Calculated properties

Task: estimate the GGA-PBEsol result for ordered Ge0.4375Si0.5625 [Pm] ((010) in-plane biaxial strain of -2.4%).
Answer: first-shell Ge bond distance (max.) 2.420 Å and strain perpendicular to the (010) plane 1.374 %

Task: estimate the GGA-PBEsol result for SnGeSc2Sb2S8 [C222] (+3% biaxial strain in the (001) plane).
Answer: first-shell Ge bond distance (max.) 2.961 Å and strain perpendicular to the (001) plane -2.399 %

Task: estimate the GGA-PBE result for ordered Sn0.5Ge0.5O2 [P2_1/c] ((100) in-plane biaxial strain of +0.75%).
Answer: first-shell Ge bond distance (max.) 2.004 Å and strain perpendicular to the (100) plane -0.507 %

Q: What does GGA-PBE give for ordered TaSi0.5Ge0.5 [Pmmm] (pressurized to 1.5 GPa)?
A: The first-shell Ge bond distance (max.) is 2.620 Å and the volume change is -0.870 %.

Task: estimate the GGA-PBE result for HfTiGeSi3 [C2] ((010) in-plane biaxial strain of -0.8%).
Answer: first-shell Ge bond distance (max.) 3.339 Å and strain perpendicular to the (010) plane 0.206 %

Task: estimate the GGA-PBE result for ordered Ge1.5Si1.5N4 [Imm2] ((001) in-plane biaxial strain of -1%).
Answer: first-shell Ge bond distance (max.) 2.025 Å and strain perpendicular to the (001) plane 0.774 %

Q: What does GGA-PBEsol give for Co3Pd2Ge2Si3 [Cmmm] (pressurized to 2 GPa)?
A: The first-shell Ge bond distance (max.) is 2.628 Å and the volume change is -2.489 %.

Q: What does GGA-PBE give for NbTi3Si2Ge2 [Pm] ((001) in-plane biaxial strain of +1.5%)?
A: The first-shell Ge bond distance (max.) is 2.976 Å and the strain perpendicular to the (001) plane is -1.436 %.

Task: estimate the GGA-PBE result for Ge2Sb2Te5 [Cm] (+1% uniaxial strain along [001]).
Answer: first-shell Ge bond distance (max.) 3.414 Å and mean transverse strain ε_trans -0.165 %

Q: What does GGA-PBE give for ScTaPb2Ge2 [C2] ((100) in-plane biaxial strain of +1.5%)?
A: The first-shell Ge bond distance (max.) is 3.004 Å and the strain perpendicular to the (100) plane is -0.960 %.

Task: estimate the rev-vdW-DF2 result for ordered GeS0.25Se0.75 [Pm] (pressurized to 3 GPa).
Answer: first-shell Ge bond distance (max.) 2.594 Å and volume change -7.642 %

Task: estimate the GGA-PBE result for ordered Ge0.1875Si0.8125 [Cm] ((001) in-plane biaxial strain of +0.8%).
Answer: first-shell Ge bond distance (max.) 2.493 Å and strain perpendicular to the (001) plane -0.470 %